DFT results

compound, symmetry, system, functional, ground-state Bader charge of O [e], change in O Bader charge relative to the perfect crystal [e]
α-quartz SiO2, P3221, "O-site Te (TeO), charge 0, atom: O with 2 Si at 1.61 to 1.63 Å, 3.5 Å from the defect", r2SCAN meta-GGA, -1.61, 0.01